First-principles data

Task: estimate the r2SCAN on r2SCAN+rVV10 geometries result for a surface Ta atom (bonded to 6 O; 3.8 Å below the adsorbate-free surface's top heavy atom) beside intact adsorbed MoO2Cl2 on amorphous Ta2O5 with 4.7 OH per nm² (coverage 0.79 per nm²) (remark: one small patch, and a learned potential made the glass; the surface is metastable, as it has a lower form).
Answer: Ta Bader charge (ground state) 2.93 e and Bader charge on Ta in the core-hole state, including the charge of the hole 2.81 e